Simulation summary

[r2SCAN] BaLa2Cu6 [P6/mmm]: E_f = -0.1 eV/atom
[r2SCAN] Pd₄Nd₈CaBa₃O₂₀ [Aea2, no. 41], no spin: E_f = -2.9 eV/atom
[r2SCAN] H|Ge4|H with 21×10¹² holes per cm²: Stark shift of E_g = -35 meV, gate bias = -1.61 V
[VASP (PBEsol)] GaAs containing 10^18.5 Zn atoms/cm³, grown at 800 °C and anion richness 0 (0 = anion-poor, 1 = anion-rich) (remark: in holes, at the solubility limit): log10 of the doping limit in cm⁻³ = 20.08
[r2SCAN] Sn₂GaIrAc [I4mm, no. 107]: magnetic moment = 0.0 Bohr magnetons per atom
[r2SCAN] Ac₂PdO₄ [I4/mmm, no. 139]: crystallographic density D_x = 9.15 g/cc, ΔE vs. competing phases = 40 meV atom⁻¹, cohesive energy (E_coh) = 5.98 eV/atom, DOS(E_F) = 0.39 per eV per atom
[r2SCAN+rVV10] ZrTeSe [F4̄3m, no. 216], (100) facet: surface energy γ = 0.5 J m⁻²
[PBE] Ca2Y3Pb3 [P63/mcm]: magnetic moment = 0.1 Bohr magnetons per atom